At the r2SCAN meta-GGA level, K2SnCl2I4 (space group C2/m, no. 12) shows an average of the 2 shortest interatomic distances from the Sn site of 2.489 angstrom.
According to r2SCAN meta-GGA, Zr2NiSn (space group P21/m, no. 11) has an average of the 2 shortest interatomic distances from the Sn site of 2.622 angstrom.